Computed values

compound  space group  case  functional  remark  result
LuBiAl<sub>2</sub>O<sub>6</sub>  #123  -  PBE  doubtful  hole effective mass (harmonic mean over directions) 1.436 m_e
Pt<sub>5</sub>HgP  #123  -  PBE  -  formation energy from the elements -0.20 eV/atom
TaNbAsP  #44  (010)-plane biaxial strain: -2.4%  PBEsol  -  first-shell P bond distance (max.) 2.535 Å; strain component in the direction normal to (010) 2.316 %
BaCdPF  #129  -  LDA  doubtful  static dielectric constant 17.4
Bi<sub>3</sub>Te<sub>2</sub>Se  #156  (0001)-plane biaxial strain: -2.4%  PBE+D3(BJ)  -  cell volume per atom 31.4 Å³ per atom
CuNiSe2  P3m1  +2% biaxial strain in the (0001) plane  r2SCAN  -  average DOS within approximately ±0.4 eV of the Fermi level 0.563 states/eV per atom; energy difference ΔE with respect to the unstrained lattice 7.164 meV/atom; mean in-plane stress (negative in compression) 3.256 GPa
Ni4SiGe3  Pm  -  MS2  -  computed electronic band gap 0.00 eV
CdZnS<sub>2</sub>  #115  -  PBEsol  -  cell volume per atom 21.9 Å³ per atom